DFT results

According to GAM, PdAsN in P213 has a mixing enthalpy with respect to Pa-3 PdN2 and Pa-3 PdAs2 of 309.5 meV atom⁻¹.
According to HSE, Pd4AsN7 in R3 (remark: doubtful: it includes the strain energy of another functional's geometry) has a mixing enthalpy with respect to Pa-3 PdN2 and Pa-3 PdAs2 of 104.9 meV atom⁻¹.